Calculated properties

crystal	space group	method	result
sulvanite-type Cu3TaTe4	-	r2SCAN+rVV10	magnetic moment per atom 0.00 μB per atom
tetragonal Sr5CdP2F	I4/mcm, #140	r²SCAN	magnetic moment per atom 0.00 μB per atom
triclinic K3Co2TaN4	P-1, #2	r²SCAN	D_calc 4.06 g cm⁻³; E_compound − E_competing phases 71 meV atom⁻¹; cohesive energy 4.35 eV atom⁻¹
Sr2TaO4	I4/mmm	r2SCAN+rVV10	V/N 14.4 A^3/atom